DFT results

| Compound | Space group | System | Method | Result |
|---|---|---|---|---|
| AuAgGe$_{4}$P$_{4}$ | P2/c, #13 | - | DFT-r2SCAN | density of states N(E) averaged over approximately E$_{F}$ ± 0.4 eV 0.283 states/eV per atom |
| Sc-Fe-Ru-Pd compound Sc$_{8}$Fe$_{3}$RuPd$_{4}$ | I4/mmm, #139 | at p = 3 GPa | TM | density of states N(E) averaged over approximately E$_{F}$ ± 0.4 eV 0.382 states/eV per atom |
| gamma-Ti$_{3}$O$_{5}$ | - | -2.4% [100] uniaxial strain | GFN1-xTB (tight binding) | density of states N(E) averaged over approximately E$_{F}$ ± 0.4 eV 1.371 states/eV per atom; strain energy 2.812 meV per atom; uniaxial normal stress (compression negative) -3.993 GPa |
| HfZrTi2Se2Te6 | Pm | - | vdW-DF | density of states N(E) averaged over approximately E$_{F}$ ± 0.4 eV 0.428 states/eV per atom |
| Pt$_{5}$S$_{3}$Se$_{6}$Te | P3m1, #156 | - | DFT (LDA) | density of states N(E) averaged over approximately E$_{F}$ ± 0.4 eV 0.297 states/eV per atom |
| C$_{24}$H$_{12}$Cl$_{4}$N$_{4}$O$_{2}$S$_{8}$ | P$\bar{1}$, #2 | at p = 0.5 GPa | r²SCAN+D3(BJ) | density of states N(E) averaged over approximately E$_{F}$ ± 0.4 eV 0.076 states/eV per atom |
| tantalum tungsten selenide TaW$_{3}$Se$_{8}$ | Pmm2, #25 | biaxially strained by +1.6% in the (010) plane | optB88-vdW | density of states N(E) averaged over approximately E$_{F}$ ± 0.4 eV 0.287 states/eV per atom |
| Pd7Ni | Fm-3m | spins ferromagnetic | DFT-r2SCAN | density of states N(E) averaged over approximately E$_{F}$ ± 0.4 eV 1.407 states/eV per atom; spin polarization near the Fermi level -47.51 %; maximum local spin moment 1.074 μ_B |
| tin molybdenum sulfide SnMoS$_{4}$ | Pmma, #51 | +1.6% biaxial strain in (010), no Poisson relaxation | optB88-vdW | density of states N(E) averaged over approximately E$_{F}$ ± 0.4 eV 0.364 states/eV per atom |
| Zr6GeBi2 | P-62m | P-62m order with 50% unlike pairs | TM | density of states N(E) averaged over approximately E$_{F}$ ± 0.4 eV 0.664 states/eV per atom |
| SnMo$_{3}$Se$_{6}$Te$_{2}$ | P3m1, #156 | at p = 4.5 GPa | mBEEF | density of states N(E) averaged over approximately E$_{F}$ ± 0.4 eV 0.556 states/eV per atom |
| CuP$_{2}$MoSe$_{6}$ | C2/m, #12 | - | optPBE-vdW | density of states N(E) averaged over approximately E$_{F}$ ± 0.4 eV 0.449 states/eV per atom; spin polarization near the Fermi level -5.46 %; maximum local spin moment 0.311 μ_B |